Computed values

Calculations on Hf4CuP in P4/mcc with r²SCAN yield a lowest-energy plasmon of 17.11 eV and a width of the hyperbolic frequency range of 0.00 eV.
Calculations on IrYbGe in #62 with r²SCAN yield a lowest-energy plasmon of 16.75 eV and a width of the hyperbolic frequency range of 0.00 eV.
Calculations on Co5Ga4Ge in P4/mmm with r²SCAN yield a lowest-energy plasmon of 19.79 eV and a width of the hyperbolic frequency range of 0.00 eV.
With r2SCAN+rVV10, we obtain for Pt3Te8 in R-3 a lowest-energy plasmon of 18.27 eV.